Compound	Space group	Theory	Result
Hg4SiO4	I41/a	r²SCAN+rVV10	density 8.60 g/cm^3; formation energy with respect to competing phases 104 meV/atom; cohesion energy 3.27 eV/atom
LaAc2O3Br3	C2/m	DFT-r2SCAN	density 7.07 g/cm^3; cohesion energy 5.91 eV/atom
Rh2Ir2Be3	I4/mmm	DFT-r2SCAN	density 13.10 g/cm^3; formation energy with respect to competing phases 30 meV/atom; cohesion energy 5.70 eV/atom; DOS(EF) 0.68 per eV per atom
CsYO2	P63/mmc	r²SCAN+rVV10	density 5.79 g/cm^3; formation energy with respect to competing phases -61 meV/atom; cohesion energy 5.68 eV/atom